optB86b-vdW gives MgTaRuCu in P4222 an average DOS within approximately ±0.4 eV of the Fermi level of 0.599 states/eV per atom.

vdW-DF-cx gives Hf3Pt5 in Pbam (on the lattice of Hf3Rh5) (remark: doubtful: the average over energy may be far from the value at the Fermi level itself, and can even change the other way) an average DOS within approximately ±0.4 eV of the Fermi level of 0.557 states/eV per atom.